DFT results

[r²SCAN+rVV10] otherwise H-covered Si(110), gain peak (mostly the Si-H stretch of SiH bonded to Ge and two Si) in the infrared difference spectrum (after less before, reacting groups only, field normal to the surface, 20 cm-1 line width) of the step SiH4(g) → SiH3* + H* (at two bonded surface atoms (bare Ge and bare Ge)), 1.3 nm² cell (remark: not checked against measurements; this method's intensities are noisy on Si and Ge, and weak ones by twofold or more; the product may have lower forms): per-cell gain in infrared absorption intensity, given as that of one equally tall line = 7.2 km/mol
[r²SCAN+rVV10] (101) surface of α-cristobalite SiO2 with 4.9 Q³ silanols/nm², gain peak (mostly the O-H stretch of OH bonded to Hf and Si) in the infrared difference spectrum (after less before, reacting groups only, field normal to the surface, 20 cm-1 line width) of the step O-HfCl3* + NH3 → O-HfCl2(NH2)* + HCl (earlier: HfCl4 binds at O-H and loses Cl as HCl), 1.6 nm² cell (remark: not checked against measurements; the product may have lower forms): per-cell gain in infrared absorption intensity, given as that of one equally tall line = 9.7 km/mol
[r²SCAN+rVV10] hydroxylated α-Al2O3(0001), with 15.3 bridging OH per nm², gain peak (mostly the symmetric C-H stretch of CH3 bonded to N) in the infrared difference spectrum (after less before, reacting groups only, field normal to the surface, 20 cm-1 line width) of the step O-H* + SiMe2(NMe2)2 → O-SiMe2(NMe2)* + HNMe2, 1.4 nm² cell (remark: not checked against measurements; the product may have lower forms): per-cell gain in infrared absorption intensity, given as that of one equally tall line = 150 km/mol
[r²SCAN+rVV10] β-Si3N4(0001) with 6.0 NH2/nm² and 6.0 NH/nm², gain peak (mostly the N-H stretch of weakly hydrogen-bonded NH bonded to two Si) in the infrared difference spectrum (after less before, reacting groups only, field normal to the surface, 20 cm-1 line width) of the step N-H* + Si(nPr)Cl3 → N-Si(nPr)Cl2* + HCl, 1.5 nm² cell (remark: not checked against measurements; the product may have lower forms): per-cell gain in infrared absorption intensity, given as that of one equally tall line = 13 km/mol
[r²SCAN+rVV10] otherwise H-terminated Ge(110), gain peak (mostly the Si-H stretch of SiH3 bonded to Si) in the infrared difference spectrum (after less before, reacting groups only, field normal to the surface, 20 cm-1 line width) of the step Si2H6(g) → Si2H5* + H* (at two bonded surface atoms (bare Ge and bare Ge)), 1.4 nm² cell (remark: not checked against measurements; this method's intensities are noisy on Si and Ge, and weak ones by twofold or more; the product may have lower forms): per-cell gain in infrared absorption intensity, given as that of one equally tall line = 51 km/mol
[r²SCAN+rVV10] clean Ru(0001) surface, gain peak (mostly the bend of CH bonded to two C and Ru) in the infrared difference spectrum (after less before, reacting groups only, field normal to the surface, 20 cm-1 line width) of the step aniline → NHPh* + H* (aniline dissociates at a bond to H), 1.0 nm² cell (remark: not checked against measurements; the product may have lower forms): per-cell gain in infrared absorption intensity, given as that of one equally tall line = 1.3 km/mol
[r²SCAN+rVV10] clean Co(0001) surface, gain peak (mostly the wag of CH2 bonded to C and S) in the infrared difference spectrum (after less before, reacting groups only, field normal to the surface, 20 cm-1 line width) of the step EtSH → SEt* + H* (EtSH dissociates at a bond to H), 0.8 nm² cell (remark: not checked against measurements; the product may have lower forms): per-cell gain in infrared absorption intensity, given as that of one equally tall line = 9.5 km/mol
[r²SCAN+rVV10] hydroxylated (-111) surface of monoclinic HfO2 with 2.3 terminal OH/nm² and 2.3 bridging OH/nm², gain peak (mostly the O-H stretch of hydrogen-bonded OH bonded to two Hf; the highest in wavenumber of 3 such) in the infrared difference spectrum (after less before, reacting groups only, field normal to the surface, 20 cm-1 line width) of the step (O)2HfCl2* + H2O → (O)2HfCl(OH)* + HCl (earlier: HfCl4 binds at O-H and loses Cl as HCl, then the grafted group loses Cl as HCl to another O-H), 1.3 nm² cell (remark: not checked against measurements; the product may have lower forms): per-cell gain in infrared absorption intensity, given as that of one equally tall line = 14 km/mol
[r²SCAN+rVV10] hydroxylated m-ZrO2(-111) with 4.5 bridging OH/nm², gain peak (mostly the O-H stretch of weakly hydrogen-bonded OH bonded to two Zr) in the infrared difference spectrum (after less before, reacting groups only, field normal to the surface, 20 cm-1 line width) of the step O-H* + MoO2Cl2 → O-MoO2Cl* + HCl, 1.3 nm² cell (remark: not checked against measurements; the product may have lower forms): per-cell gain in infrared absorption intensity, given as that of one equally tall line = 18 km/mol
[r²SCAN+rVV10] AlN(10-10) fully covered with Al–NH2 and N–H groups (one adsorbate per top-layer Al or N), gain peak (mostly the N-H stretch of hydrogen-bonded NH bonded to three Al) in the infrared difference spectrum (after less before, reacting groups only, field normal to the surface, 20 cm-1 line width) of the step N-H* + HfCl4 → N-HfCl3* + HCl, 0.9 nm² cell (remark: not checked against measurements; noisy force constants; the product may have lower forms): per-cell gain in infrared absorption intensity, given as that of one equally tall line = 32 km/mol
[r²SCAN+rVV10] (2×1)-reconstructed Si0.5Ge0.5(100) surface with each dimer atom capped by a single H, gain peak (mostly the Ge-H stretch of GeH bonded to Ge and two Si) in the infrared difference spectrum (after less before, reacting groups only, field normal to the surface, 20 cm-1 line width) of the step Si-H* + MoO2Cl2 → Si-MoO2Cl* + HCl, 1.2 nm² cell (remark: not checked against measurements; this method's intensities are noisy on Si and Ge, and weak ones by twofold or more; one random arrangement of the alloy; the product may have lower forms): per-cell gain in infrared absorption intensity, given as that of one equally tall line = 19 km/mol